First-principles data

According to r2SCAN meta-GGA, CaRu2GeC in Cmcm, #63 has a wavelength (dip in reflectance) of 520 nm and a reflectance (dip in reflectance) of 42 %.
According to r2SCAN meta-GGA, Ba2SrRuO6 in I4/m, #87 has a computed band gap of 0.00 eV.
According to r2SCAN+rVV10, Tl8HgS4 in R-3m, #166 has a states at the Fermi level per eV per atom of its element (Tl 6s) of 0.001, a states at the Fermi level per eV per atom of its element (Tl 6p) of 0.005, a states at the Fermi level per eV per atom of its element (Hg 5d) of 0.00 and a states at the Fermi level per eV per atom of its element (S 3p) of 0.002.
At the r2SCAN meta-GGA level, Dy3Ru4Al12 in P6_3/mmc, #194 (remark: metallic, and in good metals electrons carry most of the heat) shows a bulk over shear modulus of 1.63, a longitudinal sound speed of 6.13 km/s, a transverse sound speed of 3.57 km/s, a mean sound speed of 3.96 km/s, a Debye temperature of 462 K and a minimum lattice thermal conductivity of 1.1 W/(m K).